Simulation summary

optB88-vdW run on hexagonal Sc₃CuAl₃Si₂ (P-62m) (remark: doubtful: it includes the strain energy of another functional's geometry) finished: E_f = -0.63 eV/atom
optB88-vdW run on orthorhombic CuZn₂Ga (Pmm2) finished: E_f = 0.02 eV/atom
rev-vdW-DF2 run on Ge3SSeTe4 (P3m1) finished: E_f = -0.02 eV/atom
vdW-DF-cx run on Sr2OsGa (R3m) finished: E_f = -0.03 eV/atom
LDA run on rhombohedral ZrTiBSe (R3m) finished: E_f = -1.05 eV/atom
r2SCAN run on tetragonal RhIn₆ (P4/mmm) finished: E_f = -0.14 eV/atom
PET-MAD-S 1.6 (machine-learned potential) run on W2Rh2CuAl3 (P4mm) finished: E_f = -0.11 eV/atom
r2SCAN+rVV10 run on tetragonal WCuNi₂ (I-4m2) finished: E_f = 0.17 eV/atom
HSE06 run on CoGa2Se4 (I-42m) finished: E_f = -0.74 eV/atom
N12 run on tetragonal Li₂O (lithium oxide) (P4₂/mnm) finished: E_f = -1.69 eV/atom; vs measured: Li2O (fluorite type, Fm-3m): formation enthalpy = -142.4 kcal/mol (298 K)
PBEsol run on Cu4Zn2Sn2Se7S (P1) finished: E_f = -0.37 eV/atom
MACE-MPA-0 (machine-learned potential) run on Lu₂Zr₂O₇ pyrochlore finished: E_f = -3.57 eV/atom
PET-OMat-S (machine-learned potential) run on TiCoAl5 (P4/mmm) finished: E_f = -0.44 eV/atom
LDA run on tetragonal CuAuZnGeSe₄ (I-4) (remark: doubtful: it includes the strain energy of another functional's geometry) finished: E_f = -0.23 eV/atom
r2SCAN run on trigonal Hf₂Ti₂O (P-3m1) finished: E_f = -1.03 eV/atom
rVV10 run on AuSbF6 (R-3) (remark: doubtful: it includes the strain energy of another functional's geometry) finished: E_f = -1.84 eV/atom